Simulation summary

Within DFT (r2SCAN), CaLaAg$_{4}$Ge$_{4}$ (space group C2/m) (on the lattice of CaLaCu4Ge4) is found to have a mean density of states in a window of roughly ±0.2 eV centred on E$_{F}$ of 0.266 states/eV per atom.